First-principles data

formula; functional; remark; result
Se interstitial inside the layer of free-standing monolayer 2H-WSe₂; rev-vdW-DF2; "the same atoms are lower as another defect; not checked against measurements"; "formation energy when neutral (from solid Se) 5.81 eV; formation energy when neutral (W-rich) 6.55 eV; formation energy when neutral (Se-rich) 5.81 eV"
Cl on S's site in free-standing monolayer MoS2 (2H) under 2% biaxial tension; rev-vdW-DF2; "a carrier spreads over the cell; a lower bound, as the guest's own compounds aren't counted; not checked against measurements"; "formation energy when neutral (Mo-rich, with Cl from Cl2 gas) -0.32 eV; formation energy when neutral (S-rich, with Cl from Cl2 gas) 1.00 eV"
As_S defect in a free-standing 2H-WS₂ monolayer; r²SCAN+rVV10; "a lower bound, as the guest's own compounds aren't counted; not checked against measurements"; "formation energy when neutral (W-rich, with As from solid As) 1.10 eV; formation energy when neutral (S-rich, with As from solid As) 2.37 eV"